DFT results

[DFT (r2SCAN)] asymmetric high-angle Σ27 GB in fcc Rh (35.4°) with (1 -4 1) and (-11 -4 5) terminating planes and interstitial C, rank 117 among 129 sites, lowest MLIP energy first, solute density 1.09 nm⁻²: closest C-Rh approach = 1.85 angstrom, Bader charge on the carbon solute = -0.41 e, Voronoi volume of the C solute = 9.6 Å^3